At the r2SCAN+rVV10 with HSE06 band edges level, the Se vacancy in SrLaAsSe [No. 160] (remark: further charges may be stable) shows a number of singly occupied orbitals in the +2 charge state of 0.00 and a number of singly occupied orbitals in the +1 charge state of 1.

At the r2SCAN with HSE06 band edges level, a S-on-F substitution in tetragonal zinc fluoride (remark: further charges may be stable) shows a number of singly occupied orbitals in the +3 charge state of 0.00, a number of singly occupied orbitals in the +1 charge state of 2, a number of singly occupied orbitals in the 0 charge state of 1 and a number of singly occupied orbitals in the -1 charge state of 0.00.

At the r2SCAN with HSE06 band edges level, a Mn-on-Y substitution in strontium yttrium aluminum oxide Sr6Y2Al4O15 [No. 5] shows a number of singly occupied orbitals in the +1 charge state of 3, a number of singly occupied orbitals in the 0 charge state of 4 and a number of singly occupied orbitals in the -1 charge state of 5.

At the r2SCAN with HSE06 band edges level, a Ga-on-As antisite defect in Ga2Al2As2O9 [No. 55] (remark: further charges may be stable) shows a number of singly occupied orbitals in the 0 charge state of 0.00, a number of singly occupied orbitals in the -1 charge state of 1 and a number of singly occupied orbitals in the -2 charge state of 0.00.